Formula & Space group & Case & Functional & Remark & Result \\
\hline
Na$_{3}$InS$_{3}$ & #15 & element: Na, temperature: 600, vacancies: 2 & PET-MAD, by classical dynamics & - & log₁₀ D*(Na) (value or upper bound, 600 K, 2% Na vacancies, uMLIP MD) -5.90 cm²/s; log₁₀ σ_Na (ionic, 600 K, 2% of Na sites vacant, universal-potential MD, value or upper limit) -1.25 S/cm; Na diffusion activation energy E$_{a}$ (2% of Na sites vacant, MD with a universal MLIP) 0.35 eV \\
Na$_{2}$CdS$_{2}$ & #60 & element: Na, temperature: 600, vacancies: 2 & PET-MAD, by classical dynamics & perhaps an upper limit & log₁₀ D*(Na) (value or upper bound, 600 K, 2% Na vacancies, uMLIP MD) -5.93 cm²/s \\